Computed values

According to DD-RSH-CAM, the Hf_Zn defect in zinc-blende ZnSe has a minimum Hf–Se interatomic distance in charge state +2 of 2.50 Å, a Hf off-site displacement, q = +2 of 0.07 Å, a minimum Hf–Se interatomic distance in charge state +1 of 2.57 Å, a Hf off-site displacement, q = +1 of 0.05 Å, a minimum Hf–Se interatomic distance in charge state 0 of 2.58 Å and a Hf off-site displacement, q = 0 of 0.01 Å.
At the DD-RSH-CAM level, the Hf_Ge defect in α-germanium(II) selenide in Pnma, orthorhombic shows a minimum Hf–Se interatomic distance in charge state +2 of 2.73 Å, a Hf off-site displacement, q = +2 of 0.68 Å, a minimum Hf–Se interatomic distance in charge state +1 of 2.67 Å, a Hf off-site displacement, q = +1 of 0.49 Å, a minimum Hf–Se interatomic distance in charge state 0 of 2.66 Å and a Hf off-site displacement, q = 0 of 0.48 Å.
At the HSE level, the Hf_Ge defect in cristobalite-like germanium(IV) selenide in I-42d, tetragonal shows a minimum Hf–Se interatomic distance in charge state 0 of 2.52 Å, a Hf off-site displacement, q = 0 of 0.01 Å, a minimum Hf–Se interatomic distance in charge state -2 of 2.56 Å and a Hf off-site displacement, q = -2 of 0.39 Å.